r²SCAN gives a tin substitutional on germanium in CuAl2-type FeGe₂ (1 in 16) an average DOS within approximately ±0.4 eV of the Fermi level of 0.397 states/eV per atom, a spin polarization ratio near the Fermi energy of -5.58 %, a total spin magnetic moment of the cell of 14.53 μB and a largest local spin magnetic moment μ_spin of 2.161 μB. PBEsol predicts that a neutral Pd vacancy (next to 12 Pd) in Pd7Te (space group Fm-3m) (32-atom cell) has an average DOS within approximately ±0.4 eV of the Fermi level of 1.208 states/eV per atom. r²SCAN predicts that a chlorine substitutional on oxygen in CuSO₄ (space group P-42c) (1 in 16) has an average DOS within approximately ±0.4 eV of the Fermi level of 0.149 states/eV per atom, a spin polarization ratio near the Fermi energy of -97.69 %, a total spin magnetic moment of the cell of 3 μB and a largest local spin magnetic moment μ_spin of 0.601 μB. MS-B86bl gives a neutral indium-on-scandium antisite (12-fold site) in Al₂InSc₅ (space group I4/mcm) (32-atom cell) an average DOS within approximately ±0.4 eV of the Fermi level of 0.938 states/eV per atom.